| compound | case | theory | remark | result |
|---|---|---|---|---|
| a-HfO2 (6.7 OH/nm²) | reaction [C4H9S]* + Hf(MeCp)2Me(OMe) → Me* + [C4H9S]Hf(MeCp)2(OMe) (Hf(MeCp)2Me(OMe) = methoxo(methyl)bis(methylcyclopentadienyl)hafnium) at a full inhibitor layer of butanethiol (bound by BuSH + OH* → C4H9S* + H2O; 3.3 per nm²), less one molecule per cell,, surface cell area 1.19 nm² | r²SCAN+rVV10 | one patch of a glass that a learned potential made | shorter of the two Hf-S distances involved in the reaction at the transition state 2.90 Å; reacting Hf-S distance at the transition state (longer of two) 3.06 Å; shorter of the two C-Hf distances involved in the reaction at the transition state 2.52 Å; reacting C-Hf distance at the transition state (longer of two) 2.59 Å |
| clean W(110) | reaction [CH3S]* + HfCl4 → Cl* + [CH3S]HfCl3 at a full inhibitor layer of methanethiol (bound by MeSH → CH3S* + ½ H2; 8.1 per nm²), less one molecule per cell,, surface cell area 1.48 nm² | r²SCAN+rVV10 | the reference layer relaxed to a lower form | interatomic distance between the reacting hafnium and sulfur atoms at the transition state 3.49 Å; interatomic distance between the reacting hafnium and chlorine atoms at the transition state 2.37 Å; interatomic distance between the reacting chlorine and tungsten atoms at the transition state 4.03 Å |